Calculated properties

Crystal	Symmetry	Theory	Unit cell dimension a [Å]	Cell length b [Å]	Lattice parameter c [Å]	β angle [deg]
B3 K1 O9 Zn4	P2/c, No. 13	PBE0	6.946	5.003	12.704	93.80